## cubic MnRhCoGe [F-43m]
optB86b-vdW results
density of states within about 0.4 eV of the Fermi energy: 0.399 states/eV per atom
spin polarisation in the vicinity of the Fermi level: 43.33 %
largest local spin magnetic moment μ_spin: 3.323 μB

## 2H-NbS2 [P63/mmc], Mn(Nb) defect, sublattice concentration 1/8
r2SCAN+rVV10 results
remark: doubtful: the cells may be in different spin or electronic states, so their differences needn't come from the stated change
density of states within about 0.4 eV of the Fermi energy: 0.355 states/eV per atom
spin polarisation in the vicinity of the Fermi level: -48.71 %
net μ_spin per cell: 3.127 μB

## monoclinic BaCaMg [C2/m], Zn(Mg) defect, sublattice concentration 1/12
r2SCAN+SOC results
remark: doubtful: the average over energy may be far from the value at the Fermi level itself, and can even change the other way
density of states within about 0.4 eV of the Fermi energy: 1.160 states/eV per atom

## CoTe [P4/nmm]
r2SCAN+rVV10+SOC results
density of states within about 0.4 eV of the Fermi energy: 0.838 states/eV per atom

## tetragonal CaAlSi [I41md], Ge(Si) defect, sublattice concentration 1/10
HSE12 results
density of states within about 0.4 eV of the Fermi energy: 0.258 states/eV per atom

## rhombohedral Ta5Ti2C7 [R-3m], Si(C) defect (site 1 of 4), doped with 14.3% silicon
HSE06 results
density of states within about 0.4 eV of the Fermi energy: 0.284 states/eV per atom

## hexagonal HfZrCS [P63mc], Cl(S) defect, sublattice concentration 1/8
LDA results
density of states within about 0.4 eV of the Fermi energy: 0.260 states/eV per atom

## triclinic ZrGe3S2Se6 [P1]
r2SCAN+D3(BJ) results
density of states within about 0.4 eV of the Fermi energy: 0.283 states/eV per atom

## hexagonal Nb2Mn3Pd [P63/mmc], Li(Pd) defect, sublattice concentration 1/6
HSE06 results
remark: doubtful: the average over energy may be far from the value at the Fermi level itself, and can even change the other way
density of states within about 0.4 eV of the Fermi energy: 0.625 states/eV per atom

## monoclinic ScGe2 [C2/c], neutral V(Sc) defect, 48-atom supercell
r2SCAN results
density of states within about 0.4 eV of the Fermi energy: 0.421 states/eV per atom

## triclinic SrPt5Sb [P-1], neutral V(Sb) defect, 42-atom supercell
HSE06 results
density of states within about 0.4 eV of the Fermi energy: 0.517 states/eV per atom

## tetragonal Zr2PdGe2 [P4/mbm]
HSE12s results
density of states within about 0.4 eV of the Fermi energy: 0.347 states/eV per atom